## glassy In$_2$O$_3$, metal with a share of the trapped electrons at an O vacancy holding one H (charge -1; with two electrons trapped on metals)
r2SCAN ΔSCF results
remark: not checked against measurements; a learned potential made the glass; most sites may ionize in a larger cell; some sites aren't minima in HSE06; some sites include a lasting rearrangement of the glass; most sites are probably less stable than at charge +1
1σ spread of the In 3d core-level binding-energy shift over 17 sites where that atom is In: 0.22 eV

## amorphous In-Ga-Zn oxide (In:Ga:Zn = 3:2:1), nearest metal to an H on metal at interstitial H (charge -1)
HSE06 ΔSCF on r2SCAN geometries results
remark: not checked against measurements; a learned potential made the glass; some sites aren't minima in HSE06; some sites include a lasting rearrangement of the glass; most sites probably have a lower form
1σ spread of the In 3d core-level binding-energy shift over 16 sites where that atom is In: 0.35 eV

## amorphous InGaZnO_x (In/Ga/Zn molar ratio 1/1/2), metal atom (of those within 4 Å) whose 1s level changes most at an O vacancy (charge +2)
HSE06 ΔSCF on r2SCAN geometries results
remark: not checked against measurements; a learned potential made the glass; most sites include a lasting rearrangement of the glass
1σ spread of the In 3d core-level binding-energy shift over 7 sites where that atom is In: 0.46 eV

## amorphous InGaZnO_x (In/Ga/Zn molar ratio 3/1/2), nearest metal to an H on metal at interstitial H (charge -1)
LAK ΔSCF on r2SCAN geometries results
remark: not checked against measurements; a learned potential made the glass; some sites include a lasting rearrangement of the glass; most sites probably have a lower form
1σ spread of the In 3d core-level binding-energy shift over 10 sites where that atom is In: 0.20 eV